{"compound": "C1 Ge1 Si1", "space_group": "Imm2", "system": "-1.5% [100] uniaxial strain", "method": "PET-OMAD-S (machine-learned potential)", "remark": "without LO-TO splitting", "highest optical phonon frequency at Γ [1/cm]": 711}
{"compound": "Be1 S5 Zn4", "space_group": "I-4m2", "system": "+2.4% biaxial (001) strain at constant perpendicular cell length", "method": "DFT-PBEsol", "remark": "without LO-TO splitting", "highest optical phonon frequency at Γ [1/cm]": 531}